According to r²SCAN+rVV10 with HSE06 band edges, GeBi2Te4 on HfSe2 has a conduction band lineup (GeBi2Te4 measured from HfSe2) of -0.102 eV.